| compound | functional | remark | energy at the step's foot relative to the terrace [eV] |
|---|---|---|---|
| lone Ir adatom at a square-microfaceted A step on Pd(111) | RPBE | the adatom is metastable, as it's lower once it enters or rearranges the surface; functionals disagree on its spin; the slab's magnetism may be an artefact | -1.122 |
| single Sn atom adsorbed at the B step edge (triangular microfacet) of Ir(111) | PBEsol | - | -0.820 |